Simulation summary

* SnCu3 (I4/mmm, #139), substitutional Au impurity at the Cu site (site 2 of 2), 1/24 substitution: r²SCAN+rVV10 substitution energy 0.05 eV
* BiSc2S (R-3m, #166), substitutional Se impurity at the S site, 1/7 substitution: r²SCAN-L (remark: doubtful: it includes the strain energy of another functional's geometry) substitution energy 0.49 eV
* CsCl-type AlIr, substitutional Bi impurity at the Al site, 1/16 substitution: r2SCAN meta-GGA substitution energy 6.66 eV
* hcp silver, Pb at a substitutional site, 1/36 substitution: DFT (PBEsol) (remark: doubtful) substitution energy 0.05 eV
* brownmillerite dicalcium aluminate, substitutional Be impurity at the Al site (4-fold site), 1/8 substitution: DFT (PBEsol) substitution energy 3.22 eV
* pyrite-type platinum pernitride, substitutional Na impurity at the Pt site, 1/8 substitution: r2SCAN meta-GGA substitution energy 2.03 eV
* Ca3Cu4 (R-3), Fe substituting for Cu (site 1 of 3), 1 in 16: rMS-RPBEl (remark: doubtful: it includes the strain energy of another functional's geometry) substitution energy 1.33 eV
* Bi3Pd4SrBa2 (C222, #21), substitutional Cd impurity at the Bi site (5-fold site), 1/9 substitution: DFT (PBEsol) substitution energy 0.78 eV
* VHf2C3 (P-3m1, #164), substitutional Ge impurity at the C site (next to 3 Hf and 3 V), 1/12 substitution: LAK (remark: doubtful: it includes the strain energy of another functional's geometry) substitution energy 2.62 eV
* Ni7Ir (Fm-3m, #225), substitutional In impurity at the Ir site, 1/4 substitution: DFT (PBEsol) substitution energy -0.08 eV
* In2GaP2As (I-4m2), Si substituting for Ga, 1 in 5: PET-OMAD-S (machine-learned potential) substitution energy 0.58 eV
* SnY3C (R-3m, #166), substitutional S impurity at the C site, 1/7 substitution: r2SCAN meta-GGA substitution energy -1.55 eV
* Sr3Au3Al2 (P21/m), Cu substituting for Au (8-fold site), 1 in 12: PET-MAD-S 1.6 (machine-learned potential) substitution energy 1.57 eV
* Al2Co (P4/mmm, #123), substitutional Cd impurity at the Al site, 1/16 substitution: HSE06 hybrid DFT substitution energy 1.31 eV
* NiV3Ta2 (R-3m, #166), substitutional Nb impurity at the Ta site, 1/8 substitution: r2SCAN meta-GGA (remark: doubtful: it includes the strain energy of another functional's geometry) substitution energy 0.16 eV
* PdTiMg (P4/nmm, #129), substitutional Nb impurity at the Ti site, 1/8 substitution: MACE-MPA-0 (machine-learned potential) (remark: doubtful: it relaxed to a cell whose proportions differ from the given one's by over 8%) substitution energy 0.50 eV
* In3Pd2 (P-3m1, #164), substitutional Ir impurity at the Pd site, 1/12 substitution: BEEF-vdW (remark: doubtful: it includes the strain energy of another functional's geometry) substitution energy 0.64 eV
* MoW4Ta (P2_1/m, #11), substitutional Sc impurity at the Ta site, 1/4 substitution: DFT (PBEsol) substitution energy 0.80 eV
* Ni2PtMnN (P4/mmm, #123), substitutional Cu impurity at the Mn site, 1/8 substitution: r2SCAN meta-GGA substitution energy 1.46 eV
* magnesium aluminate (I4_1/amd, #141), substitutional Cr impurity at the Al site, 1/8 substitution: HSE06 hybrid DFT substitution energy 1.99 eV
* Ga2Co2V3 (R-3m, #166), substitutional Mo impurity at the vanadium site (next to 4 Co, 6 Ga and 4 V), 1/12 substitution: r²SCAN+rVV10 (remark: doubtful: it includes the strain energy of another functional's geometry) substitution energy 0.46 eV
* CoAl2S4 (I41/amd), Hg substituting for Al, 1 in 8: r²SCAN+rVV10 (remark: not the ground state) substitution energy 4.09 eV
* LaSrAs2O8 (I-4, #82), substitutional Pb impurity at the As site (site 1 of 2), 1/4 substitution: DFT (PBEsol) substitution energy 4.77 eV
* RuScK2O6 (Fm-3m, #225), substitutional Ba impurity at the K site, 1/8 substitution: mBEEF (remark: doubtful: it includes the strain energy of another functional's geometry) substitution energy -4.03 eV